Relaxed structures from a DFT study of an As vacancy near the interface of pseudomorphic Al0.25Ga0.75As on GaAs(001)

They can include metastable forms and reference structures, such as a clean host or a free molecule. Learned potentials proposed many of the starting structures, and made any amorphous part.

A periodic cell (Al12As95Ga84, charge -3), relaxed in r2SCAN:
191
Lattice="11.3359 0 0 0 11.3359 0 0 0 34.0223" pbc="T T T"
As 1.421 1.407 0.702
As 7.089 1.407 0.701
As 4.261 4.247 0.702
As 9.928 4.246 0.702
As 1.421 7.075 0.701
As 7.089 7.075 0.702
As 4.26 9.915 0.701
As 9.928 9.914 0.702
Ga 0.009 2.825 2.125
Ga 5.677 2.825 2.124
Ga 2.842 5.66 2.124
Ga 8.511 5.659 2.124
Ga 0.009 8.493 2.124
Ga 5.676 8.494 2.124
Ga 2.843 11.327 2.124
Ga 8.51 11.327 2.124
As 4.267 1.403 3.54
As 9.932 1.402 3.541
As 1.431 4.239 3.541
As 7.099 4.237 3.541
As 4.265 7.071 3.541
As 9.934 7.071 3.541
As 1.43 9.904 3.54
As 7.098 9.906 3.541
Ga 2.851 2.819 4.964
Ga 8.517 2.818 4.967
Ga 0.016 5.653 4.968
Ga 5.683 5.652 4.966
Ga 2.849 8.486 4.967
Ga 8.518 8.487 4.966
Ga 0.015 11.319 4.965
Ga 5.684 11.321 4.967
As 1.44 1.394 6.371
As 7.106 1.397 6.38
As 4.272 4.23 6.379
As 9.941 4.23 6.378
As 1.438 7.065 6.38
As 7.106 7.064 6.376
As 4.272 9.898 6.377
As 9.94 9.898 6.379
Ga 0.028 2.807 7.803
Ga 5.69 2.812 7.813
Ga 2.857 5.645 7.812
Ga 8.524 5.646 7.808
Ga 0.023 8.481 7.813
Ga 5.691 8.479 7.807
Ga 2.857 11.314 7.808
Ga 8.526 11.314 7.812
As 4.276 1.389 9.217
As 9.956 1.388 9.212
As 1.446 4.215 9.212
As 7.116 4.224 9.217
As 4.28 7.059 9.215
As 9.946 7.055 9.217
As 1.446 9.895 9.216
As 7.111 9.891 9.215
Ga 8.543 2.806 10.648
Ga 0.029 5.628 10.648
Ga 2.861 2.801 10.661
Ga 5.695 5.639 10.653
Ga 2.865 8.475 10.653
Ga 8.532 8.476 10.653
Ga 0.034 11.31 10.66
Ga 5.696 11.306 10.653
As 7.136 1.382 12.038
As 1.453 7.036 12.038
As 1.444 1.391 12.071
As 4.288 4.216 12.056
As 9.957 4.214 12.066
As 7.117 7.053 12.054
As 4.278 9.893 12.058
As 9.957 9.884 12.055
Ga 0.033 2.803 13.534
Ga 5.722 2.791 13.477
Ga 2.86 5.624 13.499
Ga 8.537 5.635 13.498
Ga 0.044 8.45 13.477
Ga 5.7 8.471 13.494
Ga 2.863 11.309 13.517
Ga 8.55 11.312 13.499
As 4.331 1.384 14.873
As 9.973 1.354 14.933
As 1.483 4.199 14.932
As 7.129 4.211 14.899
As 4.284 7.045 14.885
As 9.96 7.043 14.899
As 1.452 9.839 14.873
As 7.129 9.886 14.882
Ga 8.542 2.789 16.349
Ga 0.047 5.631 16.346
Ga 5.707 5.648 16.324
Ga 8.523 8.464 16.327
Ga 5.655 11.231 16.343
Ga 2.928 2.74 16.383
Ga 2.937 8.518 16.351
Ga 0.101 11.245 16.382
As 7.061 1.401 17.72
Ga 1.371 1.468 17.69
As 4.303 4.258 17.726
As 1.429 7.108 17.725
As 7.076 7.092 17.727
As 9.916 9.874 17.723
As 9.966 4.209 17.769
As 4.092 10.085 17.796
Ga 5.576 8.593 19.043
Ga 8.505 0.001 19.12
Ga 2.836 5.668 19.122
Ga 8.504 5.663 19.131
Ga 0.079 2.764 19.244
Ga 5.606 2.771 19.21
Ga 0.054 8.565 19.211
As 4.039 1.305 20.367
As 1.526 10.113 20.376
As 7.068 4.255 20.544
As 4.228 7.134 20.532
As 9.909 7.101 20.545
As 7.039 9.944 20.528
As 9.876 1.417 20.607
As 1.427 4.297 20.613
Al 5.557 0.094 21.841
Ga 2.902 2.803 21.898
Al 5.642 5.697 21.924
Ga 8.472 8.53 21.929
Ga 2.736 8.608 21.853
Al 0.029 11.276 21.892
Ga 8.457 2.838 21.976
Al 11.327 5.708 21.972
As 1.401 1.426 23.34
As 4.231 9.948 23.328
As 7.016 1.414 23.365
As 4.24 4.277 23.372
As 9.907 4.264 23.379
As 1.408 7.138 23.37
As 7.064 7.1 23.366
As 9.902 9.94 23.368
Ga 2.817 0.017 24.742
Ga 5.635 8.534 24.745
Ga 8.468 0.015 24.754
Ga -0.001 2.831 24.758
Ga 5.644 2.856 24.774
Ga 2.817 5.697 24.758
Ga 8.486 5.683 24.772
Ga 11.314 8.525 24.774
As 4.229 1.428 26.208
As 9.901 1.425 26.2
As 1.406 4.264 26.202
As 7.073 4.263 26.215
As 4.239 7.106 26.204
As 9.905 7.097 26.215
As 1.406 9.94 26.208
As 7.064 9.929 26.205
Al 5.652 0.013 27.606
Al 11.322 0.014 27.606
Ga 2.819 2.845 27.61
Ga 8.495 2.843 27.611
Al 5.655 5.684 27.607
Al 11.326 5.675 27.607
Ga 2.821 8.518 27.609
Ga 8.484 8.514 27.611
As 1.403 1.422 29.046
As 7.075 1.419 29.043
As 4.247 4.262 29.042
As 9.917 4.259 29.047
As 1.408 7.088 29.043
As 7.073 7.089 29.047
As 4.245 9.931 29.046
As 9.914 9.928 29.043
Ga 2.826 0.006 30.455
Ga 8.496 0.005 30.454
Ga 5.663 2.84 30.453
Ga 11.331 2.839 30.458
Ga 2.829 5.673 30.454
Ga 8.496 5.672 30.455
Ga 5.66 8.509 30.456
Ga 11.33 8.506 30.453
As 4.25 1.418 31.887
As 9.918 1.417 31.889
As 1.418 4.251 31.889
As 7.085 4.25 31.887
As 4.25 7.085 31.888
As 9.918 7.085 31.887
As 1.416 9.918 31.887
As 7.085 9.919 31.888
Al 5.669 -0.001 33.297
Ga 2.836 2.833 33.304
Ga 8.503 2.832 33.304
Al 0.001 5.667 33.298
Al 5.669 5.667 33.298
Ga 2.835 8.501 33.303
Ga 8.503 8.5 33.303
Al 0.001 11.334 33.298

A periodic cell (Al12As95Ga84, charge -2, net moment 1 μB), relaxed in r2SCAN:
191
Lattice="11.3359 0 0 0 11.3359 0 0 0 34.0223" pbc="T T T"
As 1.413 1.415 0.698
As 7.081 1.415 0.697
As 4.253 4.254 0.696
As 9.921 4.254 0.698
As 1.413 7.083 0.697
As 7.081 7.083 0.698
As 4.253 9.923 0.698
As 9.921 9.923 0.696
Ga 2.834 0.002 2.128
Ga 8.503 0.001 2.127
Ga 0 2.835 2.127
Ga 5.667 2.836 2.127
Ga 2.834 5.669 2.126
Ga 8.502 5.67 2.127
Ga 0 8.504 2.127
Ga 5.668 8.503 2.127
As 4.251 1.419 3.548
As 9.921 1.417 3.549
As 1.417 4.253 3.547
As 7.084 4.253 3.547
As 4.252 7.085 3.547
As 9.919 7.087 3.547
As 1.417 9.921 3.548
As 7.085 9.92 3.547
Ga 0.004 0.003 4.982
Ga 5.67 0.002 4.977
Ga 2.833 2.836 4.98
Ga 8.502 2.836 4.976
Ga 0 5.671 4.977
Ga 5.669 5.67 4.98
Ga 2.836 8.503 4.977
Ga 8.503 8.504 4.979
As 1.419 1.42 6.402
As 7.086 1.419 6.393
As 4.252 4.253 6.396
As 9.918 4.255 6.393
As 1.418 7.087 6.393
As 7.087 7.087 6.398
As 4.254 9.92 6.393
As 9.92 9.921 6.396
Ga 2.845 0.001 7.832
Ga 8.505 0.005 7.829
Ga 5.668 2.833 7.83
Ga 11.33 2.84 7.832
Ga 2.832 5.67 7.829
Ga 8.504 5.67 7.832
Ga 0.005 8.505 7.829
Ga 5.669 8.506 7.832
As 9.912 1.425 9.248
As 7.087 4.248 9.243
As 1.417 4.253 9.243
As 4.247 7.09 9.242
As 9.926 7.085 9.244
As 1.421 9.924 9.24
As 7.088 9.926 9.244
As 4.265 1.413 9.251
Ga 0.013 0.019 10.674
Ga 5.693 0.008 10.704
Ga 2.826 2.821 10.675
Ga 8.486 2.831 10.701
Ga 0.005 5.67 10.69
Ga 5.661 5.661 10.67
Ga 2.834 8.508 10.685
Ga 8.514 8.514 10.673
As 1.419 1.419 12.102
As 4.246 4.234 12.075
As 9.932 4.234 12.094
As 1.42 7.092 12.102
As 7.087 7.087 12.06
As 4.243 9.941 12.093
As 9.932 9.942 12.076
As 7.094 1.419 12.152
Ga 2.822 5.626 13.517
Ga 8.498 5.662 13.487
Ga 5.676 8.513 13.487
Ga 0.019 8.556 13.524
Ga 2.837 0.014 13.571
Ga 8.597 0.036 13.582
Ga 0.005 2.826 13.572
Ga 5.588 2.803 13.573
As 7.086 4.229 14.888
As 4.271 7.057 14.867
As 9.903 7.119 14.866
As 7.091 9.943 14.887
As 1.445 4.215 14.973
As 1.397 9.97 14.984
As 10.081 1.356 15.073
As 4.106 1.486 15.058
Ga 5.642 0.023 16.283
Ga 8.534 2.818 16.291
Ga 5.677 5.653 16.305
Ga 11.322 5.696 16.258
Ga 2.851 8.477 16.263
Ga 8.498 8.52 16.308
Ga 0.336 0.088 16.837
Ga 2.511 2.75 16.804
As 7.086 1.416 17.706
As 4.257 4.275 17.714
As 9.927 4.276 17.666
As 1.416 7.084 17.702
As 7.086 7.085 17.697
As 4.255 9.9 17.664
As 9.917 9.899 17.72
Ga 2.498 0.053 18.63
Ga 0.329 2.741 18.613
Ga 8.54 0.015 19.117
Ga 5.626 2.816 19.111
Ga 8.5 5.646 19.105
Ga 2.854 5.682 19.128
Ga 5.669 8.518 19.107
Ga 11.309 8.48 19.13
As 4.089 1.339 20.346
As 10.066 1.492 20.355
As 1.393 4.204 20.433
As 1.429 9.95 20.447
As 7.085 4.222 20.518
As 4.262 7.109 20.537
As 9.898 7.058 20.541
As 7.082 9.941 20.519
Al 5.581 0.026 21.828
Al 11.332 0.017 21.84
Ga 2.827 2.814 21.839
Ga 8.58 2.802 21.841
Al 0.009 5.619 21.881
Al 5.673 5.658 21.916
Ga 2.822 8.543 21.895
Ga 8.491 8.51 21.926
As 1.409 1.412 23.313
As 7.073 1.41 23.259
As 4.239 4.232 23.31
As 9.927 4.237 23.335
As 1.409 7.077 23.305
As 7.077 7.08 23.348
As 4.246 9.941 23.335
As 9.93 9.941 23.313
Ga 2.821 0.012 24.739
Ga 8.477 0.002 24.707
Ga 0.005 2.819 24.739
Ga 5.68 2.828 24.708
Ga 2.829 5.662 24.722
Ga 8.507 5.659 24.742
Ga 5.657 8.509 24.742
Ga 11.334 8.501 24.722
As 4.257 1.422 26.166
As 9.902 1.41 26.164
As 1.417 4.248 26.173
As 7.081 4.243 26.169
As 4.241 7.081 26.169
As 9.921 7.087 26.171
As 1.411 9.916 26.171
As 7.082 9.922 26.172
Al 5.664 0.003 27.582
Ga 2.84 2.837 27.587
Ga 8.499 2.83 27.588
Al 0.001 5.667 27.582
Al 5.664 5.666 27.578
Ga 2.828 8.5 27.589
Ga 8.5 8.503 27.587
Al 11.324 11.332 27.577
As 1.41 1.412 29.009
As 7.078 1.413 29.021
As 4.254 4.256 29.022
As 9.919 4.254 29.016
As 1.41 7.08 29.022
As 7.078 7.081 29.015
As 4.251 9.921 29.016
As 9.918 9.921 29.021
Ga 2.829 0 30.435
Ga 8.499 0 30.442
Ga -0.001 2.833 30.435
Ga 5.667 2.835 30.442
Ga 2.833 5.669 30.442
Ga 8.5 5.668 30.437
Ga 5.666 8.502 30.437
Ga 11.333 8.501 30.442
As 4.247 1.417 31.87
As 9.918 1.419 31.871
As 1.415 4.25 31.871
As 7.085 4.251 31.872
As 4.249 7.087 31.872
As 9.915 7.085 31.872
As 1.416 9.919 31.871
As 7.082 9.918 31.872
Al -0.001 0.002 33.29
Al 5.666 0.001 33.29
Ga 2.832 2.834 33.297
Ga 8.502 2.835 33.298
Al 5.667 5.669 33.291
Al 11.335 5.668 33.29
Ga 2.833 8.504 33.298
Ga 8.5 8.502 33.298

A periodic cell (Al12As95Ga84, charge -2, net moment 1 μB), relaxed in r2SCAN:
191
Lattice="11.3359 0 0 0 11.3359 0 0 0 34.0223" pbc="T T T"
As 1.414 1.415 0.697
As 7.082 1.415 0.697
As 4.253 4.254 0.697
As 9.921 4.254 0.697
As 1.414 7.083 0.697
As 7.082 7.083 0.697
As 4.253 9.922 0.697
As 9.921 9.922 0.697
Ga 2.833 0.001 2.124
Ga 8.502 0.001 2.124
Ga 0 2.835 2.124
Ga 5.668 2.835 2.124
Ga 2.833 5.668 2.125
Ga 8.502 5.669 2.124
Ga 0 8.503 2.125
Ga 5.668 8.503 2.124
As 4.251 1.417 3.543
As 9.918 1.419 3.543
As 1.416 4.252 3.544
As 7.083 4.254 3.543
As 4.251 7.086 3.543
As 9.918 7.086 3.543
As 1.415 9.923 3.545
As 7.084 9.921 3.543
Ga 5.667 0.001 4.972
Ga 11.335 0.006 4.974
Ga 2.834 2.833 4.972
Ga 8.501 2.837 4.971
Ga -0.001 5.671 4.972
Ga 5.667 5.671 4.973
Ga 2.833 8.504 4.971
Ga 8.501 8.504 4.972
As 1.416 1.421 6.392
As 7.084 1.42 6.386
As 4.249 4.253 6.386
As 9.917 4.255 6.387
As 1.416 7.088 6.386
As 7.083 7.088 6.389
As 4.25 9.921 6.387
As 9.917 9.923 6.386
Ga 8.501 0.005 7.819
Ga 0.002 2.846 7.824
Ga 5.666 2.836 7.819
Ga 2.831 5.669 7.819
Ga 8.502 5.672 7.821
Ga 0.001 8.509 7.818
Ga 5.666 8.505 7.822
Ga 2.83 11.333 7.822
As 4.24 1.425 9.227
As 9.927 1.418 9.226
As 1.41 4.271 9.243
As 7.086 4.251 9.231
As 4.247 7.085 9.23
As 9.919 7.095 9.229
As 1.421 9.911 9.24
As 7.08 9.928 9.232
Ga 0.012 0.009 10.667
Ga 5.653 0.007 10.662
Ga 2.82 2.836 10.668
Ga 8.513 2.836 10.66
Ga 0.002 5.705 10.689
Ga 5.66 5.664 10.661
Ga 2.828 8.48 10.686
Ga 8.507 8.514 10.662
As 1.416 1.422 12.087
As 7.082 1.423 12.054
As 4.232 4.259 12.072
As 9.93 4.26 12.069
As 1.414 7.097 12.144
As 7.082 7.089 12.056
As 4.235 9.92 12.073
As 9.934 9.924 12.071
Ga 8.507 0.005 13.481
Ga 5.656 2.837 13.484
Ga 0.007 2.858 13.532
Ga 8.51 5.683 13.486
Ga 5.656 8.495 13.489
Ga 2.828 11.33 13.537
Ga 2.799 5.601 13.577
Ga 0.029 8.59 13.585
As 4.276 1.409 14.893
As 9.886 1.442 14.883
As 7.05 4.29 14.873
As 4.214 7.109 14.906
As 9.95 7.073 14.902
As 7.117 9.888 14.874
As 1.485 4.095 15.039
As 1.351 10.097 15.054
Ga 8.472 2.869 16.269
Ga 0.03 5.611 16.301
Ga 5.626 5.673 16.319
Ga 8.539 8.501 16.319
Ga 2.805 8.569 16.316
Ga 5.692 11.309 16.267
Ga 0.04 0.458 16.642
Ga 2.761 2.384 16.651
As 7.084 1.416 17.698
As 4.226 4.198 17.674
As 9.972 4.164 17.705
As 1.415 7.084 17.706
As 7.087 7.082 17.703
As 4.208 10.011 17.714
As 9.942 9.973 17.676
Ga 2.76 0.51 18.787
Ga 0.062 2.296 18.75
Ga 5.691 2.875 19.112
Ga 2.806 5.594 19.095
Ga 8.557 5.649 19.097
Ga 5.618 8.514 19.097
Ga 0.028 8.574 19.097
Ga 8.475 11.292 19.114
As 1.337 4.063 20.351
As 1.497 10.083 20.371
As 4.287 1.45 20.526
As 9.89 1.378 20.52
As 7.116 4.277 20.53
As 4.212 7.069 20.502
As 9.961 7.096 20.501
As 7.058 9.884 20.534
Al 0.034 5.581 21.821
Ga 2.801 8.57 21.837
Ga 8.514 2.831 21.921
Ga 2.823 2.855 21.878
Al 5.659 5.681 21.913
Ga 8.516 8.481 21.922
Al 0.013 11.311 21.878
Al 5.66 11.332 21.919
As 1.416 1.41 23.324
As 7.085 1.408 23.346
As 4.245 4.257 23.335
As 9.942 4.251 23.334
As 1.412 7.069 23.265
As 4.239 9.917 23.337
As 9.936 9.912 23.337
As 7.083 7.077 23.35
Ga 2.823 0 24.744
Ga 0.014 2.825 24.744
Ga 5.658 2.829 24.744
Ga 2.832 5.69 24.724
Ga 8.511 5.657 24.747
Ga 0.003 8.465 24.721
Ga 5.663 8.506 24.749
Ga 8.515 11.332 24.748
As 4.244 1.414 26.184
As 9.927 1.415 26.186
As 7.085 4.243 26.18
As 1.424 4.259 26.172
As 4.248 7.086 26.183
As 9.921 7.077 26.184
As 1.412 9.899 26.17
As 7.088 9.919 26.183
Al 5.668 0 27.591
Ga 2.832 2.838 27.594
Ga 8.503 2.829 27.598
Al 0.003 5.662 27.591
Al 5.669 5.665 27.587
Ga 2.833 8.502 27.598
Ga 8.503 8.498 27.596
Al 0.004 11.324 27.587
As 1.414 1.41 29.021
As 7.082 1.411 29.027
As 4.256 4.254 29.025
As 9.923 4.251 29.026
As 1.414 7.079 29.026
As 7.081 7.078 29.024
As 4.255 9.922 29.025
As 9.923 9.919 29.026
Ga 2.835 0.001 30.443
Ga 0 2.828 30.443
Ga 5.668 2.833 30.445
Ga 2.835 5.667 30.445
Ga 8.502 5.666 30.444
Ga 0.001 8.499 30.445
Ga 5.668 8.5 30.443
Ga 8.502 11.333 30.445
As 4.25 1.417 31.875
As 9.918 1.415 31.876
As 1.417 4.248 31.873
As 7.086 4.25 31.875
As 4.25 7.085 31.875
As 9.918 7.084 31.875
As 1.418 9.918 31.874
As 7.085 9.917 31.875
Al 0 -0.001 33.292
Al 5.668 0 33.292
Ga 2.834 2.834 33.299
Ga 8.502 2.833 33.299
Al 0.001 5.667 33.291
Al 5.668 5.668 33.292
Ga 2.834 8.502 33.299
Ga 8.502 8.501 33.299

A periodic cell (Al12As95Ga84, charge -2, net moment 1 μB), relaxed in r2SCAN:
191
Lattice="11.3359 0 0 0 11.3359 0 0 0 34.0223" pbc="T T T"
As 1.423 1.407 0.702
As 7.091 1.407 0.701
As 4.262 4.246 0.701
As 9.93 4.245 0.702
As 1.423 7.074 0.701
As 7.091 7.075 0.702
As 4.261 9.914 0.701
As 9.93 9.913 0.701
Ga 0.01 2.825 2.125
Ga 5.678 2.826 2.123
Ga 2.844 5.66 2.124
Ga 8.512 5.659 2.124
Ga 0.01 8.493 2.123
Ga 5.677 8.494 2.124
Ga 2.844 11.327 2.124
Ga 8.511 11.327 2.124
As 4.266 1.405 3.542
As 9.932 1.404 3.543
As 1.431 4.24 3.543
As 7.098 4.239 3.542
As 4.264 7.073 3.543
As 9.933 7.073 3.542
As 1.43 9.907 3.542
As 7.098 9.908 3.542
Ga 2.851 2.822 4.965
Ga 8.517 2.821 4.966
Ga 0.015 5.656 4.966
Ga 5.683 5.655 4.966
Ga 2.848 8.489 4.966
Ga 8.517 8.489 4.965
Ga 0.015 11.322 4.966
Ga 5.683 11.324 4.966
As 1.438 1.399 6.377
As 7.103 1.402 6.382
As 4.27 4.235 6.382
As 9.938 4.235 6.38
As 1.435 7.069 6.382
As 7.104 7.069 6.38
As 4.269 9.903 6.38
As 9.937 9.902 6.382
Ga 0.023 2.815 7.803
Ga 5.688 2.817 7.812
Ga 2.853 5.651 7.81
Ga 8.522 5.651 7.808
Ga 0.019 8.485 7.812
Ga 5.688 8.486 7.806
Ga 2.855 11.319 7.809
Ga 8.522 11.32 7.81
As 4.273 1.397 9.222
As 9.948 1.396 9.216
As 1.441 4.226 9.217
As 7.112 4.231 9.222
As 4.274 7.068 9.219
As 9.942 7.062 9.223
As 1.44 9.9 9.221
As 7.106 9.899 9.219
Ga 8.537 2.813 10.65
Ga 5.691 5.648 10.649
Ga 8.525 8.483 10.65
Ga 2.856 2.811 10.656
Ga 0.025 5.637 10.65
Ga 2.859 8.483 10.654
Ga 0.027 11.317 10.655
Ga 5.692 11.315 10.655
As 1.439 1.398 12.069
As 7.128 1.391 12.052
As 4.28 4.228 12.057
As 9.956 4.218 12.073
As 1.446 7.048 12.052
As 7.11 7.062 12.057
As 4.268 9.906 12.064
As 9.947 9.894 12.057
Ga 0.035 2.804 13.531
Ga 5.709 2.807 13.477
Ga 2.859 5.635 13.5
Ga 8.532 5.642 13.487
Ga 0.031 8.467 13.48
Ga 5.69 8.483 13.486
Ga 2.852 11.324 13.515
Ga 8.542 11.316 13.501
As 4.311 1.4 14.886
As 9.975 1.359 14.94
As 1.481 4.201 14.938
As 7.122 4.224 14.895
As 4.275 7.065 14.889
As 9.95 7.053 14.896
As 1.44 9.865 14.889
As 7.112 9.896 14.886
Ga 8.525 2.788 16.331
Ga 0.05 5.648 16.329
Ga 5.709 5.666 16.311
Ga 2.911 8.524 16.35
Ga 8.508 8.465 16.314
Ga 5.65 11.259 16.34
Ga 2.949 2.799 16.408
Ga 0.044 11.228 16.411
Ga 1.45 1.398 17.7
As 7.062 1.407 17.721
As 9.959 4.216 17.731
As 4.329 4.282 17.741
As 1.424 7.108 17.726
As 7.077 7.094 17.726
As 9.894 9.85 17.74
As 4.11 10.069 17.791
Ga 2.847 5.682 19.118
Ga 8.505 5.664 19.142
Ga 5.586 8.584 19.073
Ga 8.49 11.327 19.117
Ga 0.023 2.814 19.23
Ga 5.619 2.774 19.214
Ga 0.052 8.552 19.217
As 4.047 1.304 20.35
As 1.53 10.102 20.363
As 7.082 4.248 20.545
As 4.235 7.127 20.542
As 9.915 7.089 20.547
As 7.047 9.935 20.538
As 9.894 1.394 20.582
As 1.448 4.275 20.584
Al 5.558 0.084 21.839
Ga 2.907 2.785 21.902
Al 5.653 5.687 21.932
Ga 8.481 8.519 21.941
Ga 2.747 8.607 21.857
Al 0.046 11.268 21.893
Ga 8.477 2.836 21.975
Al 11.331 5.687 21.964
As 1.409 1.416 23.339
As 7.031 1.403 23.349
As 4.237 9.943 23.328
As 4.247 4.264 23.363
As 9.922 4.252 23.378
As 1.418 7.122 23.353
As 7.071 7.09 23.367
As 9.914 9.932 23.361
Ga 2.824 0.009 24.749
Ga 5.642 8.527 24.748
Ga 8.477 0.005 24.753
Ga 0.009 2.821 24.766
Ga 5.657 2.846 24.77
Ga 2.825 5.687 24.756
Ga 8.495 5.674 24.776
Ga 11.323 8.51 24.77
As 4.24 1.421 26.202
As 9.906 1.417 26.195
As 1.415 4.257 26.197
As 7.081 4.253 26.208
As 4.245 7.097 26.198
As 9.914 7.089 26.209
As 1.413 9.927 26.201
As 7.072 9.922 26.199
Al 5.66 0.006 27.605
Al 11.327 0.002 27.603
Ga 2.83 2.84 27.611
Ga 8.501 2.835 27.614
Al 5.661 5.677 27.604
Al 11.334 5.668 27.608
Ga 2.827 8.508 27.61
Ga 8.492 8.507 27.611
As 1.409 1.415 29.037
As 7.08 1.413 29.041
As 4.254 4.257 29.04
As 9.922 4.253 29.042
As 1.413 7.082 29.04
As 7.079 7.083 29.041
As 4.251 9.924 29.04
As 9.919 9.922 29.04
Ga 2.831 0.001 30.453
Ga 8.501 -0.001 30.455
Ga 0.001 2.832 30.456
Ga 5.668 2.835 30.454
Ga 2.834 5.668 30.455
Ga 8.502 5.667 30.454
Ga 5.666 8.503 30.455
Ga 11.335 8.501 30.454
As 4.253 1.415 31.883
As 9.922 1.413 31.886
As 1.421 4.247 31.885
As 7.089 4.247 31.885
As 4.253 7.082 31.885
As 9.921 7.081 31.885
As 1.419 9.915 31.884
As 7.088 9.915 31.886
Ga 2.839 2.83 33.304
Ga 8.507 2.829 33.304
Al 0.005 5.663 33.297
Al 5.673 5.664 33.297
Ga 2.838 8.498 33.303
Ga 8.506 8.497 33.304
Al 0.005 11.331 33.298
Al 5.672 11.332 33.296

A periodic cell (Al12As95Ga84, charge -2, net moment 1 μB), relaxed in r2SCAN:
191
Lattice="11.3359 0 0 0 11.3359 0 0 0 34.0223" pbc="T T T"
As 1.406 1.424 0.702
As 7.074 1.424 0.701
As 4.245 4.263 0.701
As 9.913 4.263 0.701
As 1.406 7.092 0.701
As 7.074 7.092 0.702
As 4.245 9.931 0.702
As 9.913 9.931 0.701
Ga 2.824 0.011 2.125
Ga 8.492 0.011 2.123
Ga 5.659 2.845 2.124
Ga 11.327 2.845 2.124
Ga 2.825 5.68 2.123
Ga 8.493 5.679 2.124
Ga 5.658 8.513 2.124
Ga 11.327 8.513 2.123
As 4.239 1.432 3.543
As 9.906 1.431 3.542
As 1.404 4.267 3.542
As 7.072 4.266 3.543
As 4.238 7.099 3.542
As 9.907 7.099 3.542
As 1.403 9.934 3.543
As 7.072 9.934 3.542
Ga 5.654 0.016 4.966
Ga 11.321 0.016 4.966
Ga 8.488 2.85 4.966
Ga 2.82 2.852 4.965
Ga 5.654 5.684 4.966
Ga 11.323 5.684 4.966
Ga 2.82 8.518 4.966
Ga 8.488 8.518 4.965
As 1.398 1.439 6.377
As 7.068 1.436 6.382
As 4.234 4.272 6.382
As 9.902 4.271 6.38
As 1.4 7.105 6.382
As 7.068 7.105 6.38
As 4.233 9.939 6.381
As 9.901 9.938 6.382
Ga 2.813 0.024 7.804
Ga 8.483 0.021 7.812
Ga 5.65 2.855 7.81
Ga 11.317 2.856 7.809
Ga 2.816 5.69 7.812
Ga 8.484 5.689 7.807
Ga 5.65 8.523 7.808
Ga 11.318 8.523 7.81
As 4.224 1.442 9.217
As 9.899 1.442 9.221
As 1.396 4.275 9.222
As 7.066 4.275 9.219
As 4.229 7.113 9.222
As 9.898 7.107 9.219
As 1.395 9.949 9.217
As 7.06 9.943 9.223
Ga 5.646 5.692 10.649
Ga 2.811 8.539 10.65
Ga 8.481 8.527 10.65
Ga 5.636 0.026 10.65
Ga 11.316 0.029 10.655
Ga 2.809 2.858 10.656
Ga 8.481 2.86 10.654
Ga 11.313 5.693 10.655
As 1.397 1.441 12.069
As 7.046 1.448 12.052
As 4.226 4.282 12.058
As 9.904 4.269 12.065
As 1.39 7.129 12.052
As 7.061 7.112 12.057
As 9.892 9.949 12.058
As 4.217 9.957 12.073
Ga 2.803 0.036 13.531
Ga 8.465 0.032 13.48
Ga 5.633 2.86 13.5
Ga 11.322 2.853 13.516
Ga 2.806 5.71 13.478
Ga 8.481 5.691 13.486
Ga 5.641 8.533 13.487
Ga 11.314 8.544 13.501
As 9.863 1.441 14.889
As 4.2 1.482 14.938
As 1.399 4.312 14.887
As 7.063 4.276 14.89
As 4.223 7.123 14.895
As 9.895 7.113 14.887
As 1.358 9.976 14.94
As 7.051 9.951 14.896
Ga 5.646 0.051 16.329
Ga 5.665 5.71 16.312
Ga 11.258 5.652 16.341
Ga 2.787 8.526 16.331
Ga 8.464 8.51 16.315
Ga 11.227 0.045 16.41
Ga 2.797 2.95 16.408
Ga 8.522 2.912 16.35
Ga 1.398 1.449 17.701
As 7.106 1.425 17.727
As 4.281 4.329 17.741
As 1.406 7.063 17.722
As 7.093 7.077 17.726
As 9.849 9.895 17.74
As 4.215 9.959 17.731
As 10.068 4.11 17.791
Ga 5.681 2.847 19.119
Ga 8.583 5.586 19.073
Ga 5.663 8.506 19.142
Ga 11.326 8.492 19.117
Ga 2.812 0.025 19.229
Ga 8.551 0.053 19.218
Ga 2.773 5.62 19.214
As 1.303 4.048 20.349
As 10.102 1.53 20.362
As 7.127 4.235 20.542
As 9.935 7.048 20.538
As 4.247 7.082 20.545
As 7.088 9.915 20.548
As 4.274 1.448 20.584
As 1.394 9.895 20.582
Al 0.083 5.559 21.838
Al 11.268 0.046 21.892
Ga 8.607 2.747 21.856
Ga 2.784 2.908 21.901
Al 5.687 5.654 21.932
Ga 8.519 8.481 21.941
Ga 2.836 8.477 21.975
Al 5.686 11.332 21.964
As 1.416 1.409 23.339
As 9.943 4.237 23.327
As 1.403 7.031 23.348
As 7.122 1.419 23.353
As 4.263 4.248 23.362
As 7.091 7.072 23.368
As 4.252 9.922 23.378
As 9.932 9.915 23.361
Ga 0.009 2.825 24.749
Ga 8.527 5.643 24.748
Ga 2.82 0.01 24.766
Ga 5.687 2.826 24.756
Ga 2.845 5.658 24.77
Ga 0.005 8.478 24.753
Ga 5.674 8.495 24.776
Ga 8.51 11.324 24.769
As 4.257 1.416 26.197
As 9.927 1.414 26.201
As 1.421 4.24 26.201
As 7.097 4.246 26.197
As 4.253 7.082 26.208
As 9.922 7.072 26.199
As 1.417 9.906 26.195
As 7.089 9.914 26.208
Ga 2.84 2.831 27.61
Ga 8.509 2.828 27.61
Al 0.006 5.66 27.605
Al 5.676 5.662 27.604
Ga 2.835 8.502 27.614
Ga 8.507 8.492 27.611
Al 0.003 11.328 27.603
Al 5.668 11.335 27.607
As 1.415 1.41 29.037
As 7.082 1.414 29.04
As 4.257 4.255 29.039
As 9.924 4.252 29.04
As 1.413 7.081 29.04
As 7.082 7.079 29.041
As 4.253 9.923 29.042
As 9.922 9.92 29.039
Ga 2.832 0.002 30.456
Ga 8.501 0 30.453
Ga 0.001 2.832 30.453
Ga 5.668 2.835 30.455
Ga 2.835 5.669 30.453
Ga 8.503 5.667 30.454
Ga -0.001 8.502 30.455
Ga 5.667 8.502 30.454
As 4.246 1.422 31.885
As 9.915 1.421 31.884
As 1.414 4.254 31.883
As 7.082 4.255 31.885
As 4.247 7.09 31.885
As 9.914 7.089 31.885
As 1.413 9.923 31.885
As 7.081 9.922 31.885
Al 5.663 0.006 33.297
Al 11.331 0.006 33.297
Ga 2.829 2.84 33.304
Ga 8.498 2.839 33.303
Al 5.664 5.674 33.297
Al 11.332 5.673 33.296
Ga 2.829 8.508 33.303
Ga 8.497 8.507 33.303
